reaction Al(dmap)I2* → AlI2* + dmap* on Al/Ni-terminated NiAl(110), dmap: 1-dimethylamino-2-propoxide; harmonic transition-state theory on RPBE//rev-vdW-DF2 (remark: a bond is so stretched that an adsorbate may be little more than its pieces; the barrier may be far too high, as the path may not begin at the reactant's lowest pose; DFT didn't follow the whole path; the reactant is unbound in this method, so this means little); log10 of the forward rate constant in s⁻¹ (200 °C) 6.3; log10 of the forward rate constant in s⁻¹ (300 °C) 7.6; log10 of the forward rate constant in s⁻¹ (400 °C) 8.5
reaction Ru(chd)(CO)* → Ru(chd)* + CO* on Al-terminated RuAl(100), chd: 1,3-cyclohexadiene; harmonic transition-state theory on RPBE//rev-vdW-DF2 (remark: the saddle has no imaginary mode on a rigid slab); log10 of the forward rate constant in s⁻¹ (200 °C) -6.0; log10 of the forward rate constant in s⁻¹ (300 °C) -2.8; log10 of the forward rate constant in s⁻¹ (400 °C) -0.6; log10 of the backward rate constant in s⁻¹ (300 °C, per site at unit coverages) 4.1
reaction Rh(acac)(cod)* → Rh(cod)* + acac* on Rh(111) precovered with 3.8 NH per nm², 1.57 nm² cell, acac: acetylacetonate, cod: 1,5-cyclooctadiene; harmonic transition-state theory on optB88-vdW//rev-vdW-DF2 (remark: the same calculation in rev-vdW-DF2 missed its lab check on clean surfaces' barriers; DFT didn't follow the whole path; may be too fast, as any rise to the separated fragments isn't counted); log10 of the forward rate constant in s⁻¹ (200 °C) 9.6; log10 of the forward rate constant in s⁻¹ (300 °C) 10.3; log10 of the forward rate constant in s⁻¹ (400 °C) 10.8
reaction MoCp(CO)2(NO)* → MoCp(CO)2* + NO* on Mo(110) precovered with 1.1 (Cp) per nm², slab area 1.75 × 10⁻¹⁴ cm² per cell; harmonic transition-state theory on RPBE//rev-vdW-DF2 (remark: it may split as it lands; only an estimate, as no saddle converged; may be too fast, as any rise to the separated fragments isn't counted); log10 of the forward rate constant in s⁻¹ (200 °C) 9.0; log10 of the forward rate constant in s⁻¹ (300 °C) 9.7; log10 of the forward rate constant in s⁻¹ (400 °C) 10.3
the reaction cyclo[CH2CH2CH2CHCH]* → cyclo[CH2CH2CHCHCH]* + H* on Ru(10-11); harmonic transition-state theory on rev-vdW-DF2 (remark: this method missed its lab check on barriers); log10 of the forward rate constant in s⁻¹ (200 °C) 12.7; log10 of the forward rate constant in s⁻¹ (300 °C) 12.7; log10 of the forward rate constant in s⁻¹ (400 °C) 12.7; log10 of the backward rate constant in s⁻¹ (300 °C, per site at unit coverages) 7.6; log10 of the reaction probability per collision from the gas (300 °C) 0.0
reaction Mo(N(CH3)2)4(NH)* → Mo(N(CH3)2)3(NH)* + N(CH3)2* on Mo/N-terminated β-Mo2N(001); harmonic transition-state theory on rev-vdW-DF2 (remark: this method missed its lab check on barriers); log10 of the forward rate constant in s⁻¹ (200 °C) 9.9; log10 of the forward rate constant in s⁻¹ (300 °C) 10.4; log10 of the forward rate constant in s⁻¹ (400 °C) 10.8; log10 of the backward rate constant in s⁻¹ (300 °C, per site at unit coverages) 0.3
reaction between an adsorbed hydrogen atom and adsorbed Ti(CH3CH(CH2)CH3)(CH3)Cl2 yielding surface-bound Ti(CH3)Cl2 and CH3CH(CH3)CH3 on the aluminum-terminated Al3Ti(110) surface; harmonic transition-state theory on r2SCAN+rVV10//rev-vdW-DF2 (remark: the same calculation in rev-vdW-DF2 missed its lab check on barriers); log10 of the forward rate constant in s⁻¹ (200 °C, per site at unit coverages) 4.0; log10 of the forward rate constant in s⁻¹ (300 °C, per site at unit coverages) 5.7; log10 of the forward rate constant in s⁻¹ (400 °C, per site at unit coverages) 6.8
reaction Al(Me-amd)* → Al* + Me-amd* on Ir(111), Me-amd: N,N'-dimethylacetamidinate; harmonic transition-state theory on rev-vdW-DF2 (remark: this method missed its lab check on barriers); log10 of the forward rate constant in s⁻¹ (200 °C) 2.0; log10 of the forward rate constant in s⁻¹ (300 °C) 3.3; log10 of the forward rate constant in s⁻¹ (400 °C) 4.3; log10 of the backward rate constant in s⁻¹ (300 °C, per site at unit coverages) 9.3
COH* dissociation into OH* and C* on the Si/Ti-terminated Ti5Si3(0001) surface; harmonic transition-state theory on rev-vdW-DF2 (remark: this method missed its lab check on barriers; the program warned about an electronic state); log10 of the forward rate constant in s⁻¹ (200 °C) 8.5; log10 of the forward rate constant in s⁻¹ (300 °C) 9.3; log10 of the forward rate constant in s⁻¹ (400 °C) 9.9; log10 of the backward rate constant in s⁻¹ (300 °C, per site at unit coverages) -11.8
the reaction SiH4* + Br* → SiH3* + HBr* on Si-terminated Mo3Si(110); harmonic transition-state theory on rev-vdW-DF2 (remark: this method missed its lab check on barriers); log10 of the forward rate constant in s⁻¹ (200 °C, per site at unit coverages) -1.3; log10 of the forward rate constant in s⁻¹ (300 °C, per site at unit coverages) 1.2; log10 of the forward rate constant in s⁻¹ (400 °C, per site at unit coverages) 3.0; log10 of the backward rate constant in s⁻¹ (300 °C, per site at unit coverages) 9.6
cleavage of bromine from surface-bound SiBrI2, with SiI2 and Br both staying adsorbed, on tetragonal WSi2(112) terminated by silicon; harmonic transition-state theory on r2SCAN+rVV10//rev-vdW-DF2 (remark: the same calculation in rev-vdW-DF2 missed its lab check on barriers; the saddle has no imaginary mode on a rigid slab); log10 of the forward rate constant in s⁻¹ (200 °C) 11.2; log10 of the forward rate constant in s⁻¹ (300 °C) 11.4; log10 of the forward rate constant in s⁻¹ (400 °C) 11.6
the reaction BHCl* → BCl* + H* on Cu(111); harmonic transition-state theory on optB88-vdW//rev-vdW-DF2 (remark: the same calculation in rev-vdW-DF2 missed its lab check on barriers); log10 of the forward rate constant in s⁻¹ (200 °C) 9.5; log10 of the forward rate constant in s⁻¹ (300 °C) 10.1; log10 of the forward rate constant in s⁻¹ (400 °C) 10.6; log10 of the backward rate constant in s⁻¹ (300 °C, per site at unit coverages) 9.8
Ti(CH3)Cl2* → TiCl2* + CH3* on Si-terminated C54-TiSi2(111); harmonic transition-state theory on optB88-vdW//rev-vdW-DF2 (remark: the same calculation in rev-vdW-DF2 missed its lab check on barriers; a pose that displaces a surface atom is lower); log10 of the forward rate constant in s⁻¹ (200 °C) 13.0; log10 of the forward rate constant in s⁻¹ (300 °C) 13.1; log10 of the forward rate constant in s⁻¹ (400 °C) 13.1
the reaction SiCl3F* → SiCl3* + F* on Si-terminated IrSi(011) (axes b < a < c); harmonic transition-state theory on rev-vdW-DF2 (remark: this method missed its lab check on barriers; the path may rise further; only an estimate, as no saddle converged; further bonds break past the saddle); log10 of the forward rate constant in s⁻¹ (200 °C) 3.7; log10 of the forward rate constant in s⁻¹ (300 °C) 5.2; log10 of the forward rate constant in s⁻¹ (400 °C) 6.3; log10 of the backward rate constant in s⁻¹ (300 °C, per site at unit coverages) -7.5; log10 of the reaction probability per collision from the gas (300 °C) -7.5
the reaction SiI4* → SiI3* + I* on Ni/Si-terminated NiSi(111); harmonic transition-state theory on optB88-vdW//rev-vdW-DF2 (remark: the same calculation in rev-vdW-DF2 missed its lab check on barriers; the saddle is mainly another motion than the bond's breaking); log10 of the forward rate constant in s⁻¹ (200 °C) 12.3; log10 of the forward rate constant in s⁻¹ (300 °C) 12.4; log10 of the forward rate constant in s⁻¹ (400 °C) 12.4; log10 of the backward rate constant in s⁻¹ (300 °C, per site at unit coverages) -4.3; log10 of the reaction probability per collision from the gas (300 °C) 0.0
reaction Ti(CH3CH(CH3)O)4* + H* → Ti(CH3CH(CH3)O)3* + CH3CH(CH3)OH* on N/Ti-terminated TiN(100); harmonic transition-state theory on r2SCAN+rVV10//rev-vdW-DF2 (remark: the same calculation in rev-vdW-DF2 missed its lab check on barriers; the saddle is only one stage's, and another may be higher; DFT didn't follow the whole path); log10 of the forward rate constant in s⁻¹ (200 °C, per site at unit coverages) -8.8; log10 of the forward rate constant in s⁻¹ (300 °C, per site at unit coverages) -4.8; log10 of the forward rate constant in s⁻¹ (400 °C, per site at unit coverages) -2.0; log10 of the backward rate constant in s⁻¹ (300 °C, per site at unit coverages) 10.5
elementary step Co(cyclo-CCHCHCHCH)(CO)2* → Co(CO)2* + cyclo-CCHCHCHCH* on CoAl(110) (Al/Co-terminated); harmonic transition-state theory on r2SCAN+rVV10//rev-vdW-DF2 (remark: the same calculation in rev-vdW-DF2 missed its lab check on barriers; the energy of spin polarization is rev-vdW-DF2's; no saddle, and the path may rise further; the slab's lower magnetic state isn't used); log10 of the forward rate constant in s⁻¹ (200 °C) -3.5; log10 of the forward rate constant in s⁻¹ (300 °C) -0.5; log10 of the forward rate constant in s⁻¹ (400 °C) 1.6; log10 of the backward rate constant in s⁻¹ (300 °C, per site at unit coverages) 6.9